First-principles data

Formula, Space group, System, Method, Elastic tensor component C33 [GPa], Elastic tensor component C44 [GPa], Poisson's ratio (Voigt–Reuss–Hill average), Longitudinal wave speed cL in a polycrystal [km s⁻¹], Transverse sound velocity vt of the polycrystalline aggregate [km s⁻¹], Elastic Debye temperature θD [K]
hexagonal SrSi₄O₉, #188, same cell size and shape as BaSi₄O₉, DFT-r2SCAN, 303.8, 63.98, 0.258, 8.306, 4.744, 679.8